Calculated properties

Cu4Zn2Ge2S4TeSe3 in P1 by HSE06 => energy of mixing from Cu2ZnGeS2Te2 and Cu2ZnGeS2Se2 in the C2 structure 6.455 meV/atom